{"formula": "ordered Sn0.5Ge0.5", "sg": "#69", "case": "[010]–[100] shear strain: +0.75%", "xc": "PBE", "lowest optical phonon at the zone centre (negative if imaginary) [cm⁻¹]": 32.43}
{"formula": "BaLiAgGeSe4", "sg": "#82", "xc": "r2SCAN", "lowest optical phonon at the zone centre (negative if imaginary) [cm⁻¹]": 37.27}
{"formula": "SnSiO4", "sg": "Cmmm", "case": "+1.2% biaxial strain in the (010) plane", "xc": "rigid-ion Morse (force field)", "lowest optical phonon at the zone centre (negative if imaginary) [cm⁻¹]": -239.8}
{"formula": "Ru2PtNi", "sg": "#10", "xc": "PBE", "lowest optical phonon at the zone centre (negative if imaginary) [cm⁻¹]": 82.89}
{"formula": "BaMgSe2", "sg": "#166", "case": "P = 4 GPa", "xc": "PBE+D4", "remark": "doubtful", "lowest optical phonon at the zone centre (negative if imaginary) [cm⁻¹]": 116.6}
{"formula": "PtPd2", "sg": "#139", "case": "in the PtNi2 lattice", "xc": "PBE", "lowest optical phonon at the zone centre (negative if imaginary) [cm⁻¹]": 181.0}
{"formula": "Y2ScInN4", "sg": "R-3m", "xc": "PBE", "lowest optical phonon at the zone centre (negative if imaginary) [cm⁻¹]": 87.36, "mean electronic relative permittivity": 9.632}
{"formula": "InN", "xc": "PET-OMAD-S+D3(BJ) (machine-learned potential)", "lowest optical phonon at the zone centre (negative if imaginary) [cm⁻¹]": 77.86}
{"formula": "ordered K0.5Na2Li0.5Sb", "sg": "#166", "xc": "SevenNet-0+D3(BJ) (machine-learned potential)", "lowest optical phonon at the zone centre (negative if imaginary) [cm⁻¹]": 47.43}
{"formula": "TaNbN2", "sg": "P-62m", "xc": "SevenNet-0 (machine-learned potential)", "lowest optical phonon at the zone centre (negative if imaginary) [cm⁻¹]": 119.3}
{"formula": "ordered SnSr0.5Ca0.5Hf2O6", "sg": "#139", "xc": "MACE-MPA-0 (machine-learned potential)", "lowest optical phonon at the zone centre (negative if imaginary) [cm⁻¹]": -155.5}
{"formula": "B2NP", "sg": "#187", "case": "in the B2NAs lattice", "xc": "rev-vdW-DF2", "lowest optical phonon at the zone centre (negative if imaginary) [cm⁻¹]": 54.16}